compound, functional, remark, result
WC-ended ζ-Fe2N-type W2C (110) covered by Ag (111), r²SCAN+rVV10, -, work of interfacial separation per unit area 2.37 J/m²; adhesion energy Wad (capped at twice the metal's surface energy) 2.37 J/m²; equilibrium wetting angle θeq 24 degrees; interfacial distance 1.86 Å
hexagonal MoTe2 (0001)/UO2F2 (0001), r²SCAN+rVV10, -, interface separation energy 0.23 J/m²; minimum distance across the interface d_min 3.18 Å; interface dipole potential -1.81 eV
I4/m Nb5Se4(110) on P21/c HfO2(10-1), r²SCAN+rVV10, this method failed a lab check: work of separation, interface separation energy 1.08 J/m²
Rh (100)/Ni (100), r²SCAN+rVV10, -, interface separation energy 4.68 J/m²; minimum distance across the interface d_min 2.30 Å; contact potential difference 0.13 eV